Simulation summary

1. amorphous SiO2 structure of typical density obtained via bond-switching moves, one H2O molecule, at one cell's bottleneck, in a ring of 7 Si and 7 O atoms, centred 2.37 Å from the nearest atom of the undisturbed glass, closest contact H to O 1.72 Å: rev-vdW-DF2 on r2SCAN+rVV10 geometries (remark: not checked against measurements; the glass is a bond-switching model) barrier to permeation (highest point of the easiest path through the glass, relative to the free gas) 0.22 eV, barrier to diffusion (highest point of the easiest path through the glass, relative to the lowest site) 0.70 eV
2. SiOCN (amorphous, 11 at% H, model formula Si40O40N18C10H14), one HF molecule, at one cell's bottleneck, centred 2.16 Å from the nearest atom of the undisturbed glass, closest contact H to N 2.16 Å: r2SCAN on r2SCAN+rVV10 geometries (remark: not checked against measurements; the glass is a bond-switching model; for the intact gas, which may also react with the glass; the gas only turns or shifts at the saddle) barrier to permeation (highest point of the easiest path through the glass, relative to the free gas) 0.12 eV, barrier to diffusion (highest point of the easiest path through the glass, relative to the lowest site) 0.75 eV
3. amorphous silicon oxycarbide with 9% C and no H (modelled as Si42C10O64), one Kr atom, at one cell's bottleneck, in a ring of 12 Si, 1 C and 11 O atoms, centred 2.78 Å from the nearest atom of the undisturbed glass, closest contact Kr to O 2.90 Å: rev-vdW-DF2 on r2SCAN+rVV10 geometries (remark: not checked against measurements; the glass is a bond-switching model) barrier to permeation (highest point of the easiest path through the glass, relative to the free gas) 0.16 eV, barrier to diffusion (highest point of the easiest path through the glass, relative to the lowest site) 0.48 eV
4. FSG (SiOF) with 7 at.% F (modeled as Si36F8O68), one NO molecule: rev-vdW-DF2 on r2SCAN+rVV10 geometries (remark: not checked against measurements; the glass is a bond-switching model; the search can miss sites where the gas takes an electron or reacts; in some cells a lower path may be missing) barrier to permeation (highest point of the easiest path through the glass, relative to the free gas, median over 5 cells) 0.42 eV, barrier to diffusion (highest point of the easiest path through the glass, relative to the lowest site, median over 5 cells) 0.69 eV
5. borophosphosilicate glass with three B and two P to 14 Si (modelled as Si28B6P4O75), one HF molecule, at one cell's bottleneck, centred 2.22 Å from the nearest atom of the undisturbed glass, closest contact H to O 2.35 Å: r2SCAN on r2SCAN+rVV10 geometries (remark: not checked against measurements; the glass is a bond-switching model; for the intact gas, which may also react with the glass) barrier to permeation (highest point of the easiest path through the glass, relative to the free gas) -0.01 eV, barrier to diffusion (highest point of the easiest path through the glass, relative to the lowest site) 0.54 eV
6. organosilicate glass (SiCOH) with CH3/Si = 1 (Si22C22O33H66 model), one H2O molecule, at one cell's bottleneck, centred 1.62 Å from the nearest atom of the undisturbed glass, closest contact H to O 1.94 Å: rev-vdW-DF2 on r2SCAN+rVV10 geometries (remark: not checked against measurements; the glass is a bond-switching model) barrier to permeation (highest point of the easiest path through the glass, relative to the free gas) -0.07 eV, barrier to diffusion (highest point of the easiest path through the glass, relative to the lowest site) 0.42 eV
7. Si27C18O45H54 supercell representing low-k OSG (SiCOH) with 2 terminal methyls per 3 Si, one NO molecule, at one cell's bottleneck, centred 1.68 Å from the nearest atom of the undisturbed glass, closest contact N to H 2.51 Å: r2SCAN+rVV10 (remark: not checked against measurements; the glass is a bond-switching model; the search can miss sites where the gas takes an electron or reacts; one of the path's saddles is unconfirmed, so the barrier may be too low; the top is approximate, as no saddle converged) barrier to permeation (highest point of the easiest path through the glass, relative to the free gas) -0.03 eV, barrier to diffusion (highest point of the easiest path through the glass, relative to the lowest site) 0.30 eV, zero-point correction to the barrier to permeation 0.02 eV